First-principles data

At the DFT (r2SCAN) level, Ta2W7 (space group P-3m1) shows a V/N of 16.3 Å^3/atom.

At the hybrid DFT (HSE06) level, Ba4NiPt (space group P2/m) shows a V/N of 45.2 Å^3/atom.